First-principles data

ωB97M-V//r²SCAN+rVV10 run on α-cristobalite SiO2(101) with single silanols (one OH per surface Si) at 4.9 per nm², reaction O-VO(OiPr)2* → O-VHO(OiPr)* + Me2C=O (β-hydride elimination; following O-H* + VO(OiPr)3 → O-VO(OiPr)2* + iPrOH; the grafted V is bonded to one O of the surface), 1.63 nm² cell (remark: not checked against measurements) finished: activation energy = 1.88 eV, backward barrier from the adsorbed products = 0.35 eV, overall energy barrier including desorption (largest rise from any state to a later one) = 2.36 eV
HSE06-D3(BJ)//r²SCAN+rVV10 run on H-terminated Ge(100)-(2×1) (one H per dimer atom), etch step (*Ge)2(*GeH)GeF + HCl(g) → (*Ge)2GeClF + *GeH2 (HCl breaking the Ge-Ge dimer bond), 1.28 nm² cell (remark: r2SCAN+rVV10 missed its lab check on barriers) finished: energy barrier from the adsorbed reactants to the transition state = 1.59 eV